First-principles data

With HSE06, we obtain for a substitutional carbon impurity at the oxygen site in amorphous aluminum-hafnium-oxygen (25 at.% Al, 12.5 at.% Hf and 62.5 at.% O) (remark: this method missed its lab check; a learned potential made the glass) a standard deviation of the vertical +2 → +1 trap level above the valence band edge, taken over sites of 0.58 eV, a standard deviation of the vertical +1 → +2 trap level above the valence band edge, taken over sites of 0.39 eV, a standard deviation of the vertical +1 → 0 trap level above the valence band edge, taken over sites of 0.63 eV, a standard deviation of the vertical 0 → +1 trap level above the valence band edge, taken over sites of 0.63 eV, a standard deviation of the vertical -1 → 0 trap level above the valence band edge, taken over sites of 0.26 eV and a standard deviation of the vertical -1 → -2 trap level above the valence band edge, taken over sites of 0.68 eV. Calculations on a substitutional iridium impurity at the silicon site in a-Si3N4 with HSE06 (remark: this method missed its lab check in oxides; a learned potential made the glass) yield a standard deviation of the vertical +1 → 0 trap level above the valence band edge, taken over sites of 0.30 eV, a standard deviation of the vertical 0 → -1 trap level above the valence band edge, taken over sites of 0.24 eV, a standard deviation of the vertical -1 → 0 trap level above the valence band edge, taken over sites of 0.25 eV, a standard deviation of the vertical -1 → -2 trap level above the valence band edge, taken over sites of 0.71 eV, a standard deviation of the vertical -2 → -1 trap level above the valence band edge, taken over sites of 0.43 eV and a standard deviation of the vertical -3 → -2 trap level above the valence band edge, taken over sites of 0.53 eV. With HSE06, we obtain for a substitutional molybdenum impurity at the silicon site in amorphous silicon-nitrogen-oxygen (40 at.% Si, 40 at.% N and 20 at.% O) (remark: this method missed its lab check in oxides; a learned potential made the glass) a standard deviation of the vertical +2 → +1 trap level above the valence band edge, taken over sites of 0.48 eV, a standard deviation of the vertical +1 → 0 trap level above the valence band edge, taken over sites of 0.58 eV, a standard deviation of the vertical 0 → +1 trap level above the valence band edge, taken over sites of 0.54 eV, a standard deviation of the vertical 0 → -1 trap level above the valence band edge, taken over sites of 0.41 eV and a standard deviation of the vertical -1 → 0 trap level above the valence band edge, taken over sites of 0.48 eV. Calculations on interstitial Li in amorphous Zr2Al2O7 with HSE06 (remark: this method missed its lab check; a learned potential made the glass; only 2 of 6 sites gave a value) yield a standard deviation of the vertical 0 → +1 trap level above the valence band edge, taken over sites of 0.02 eV.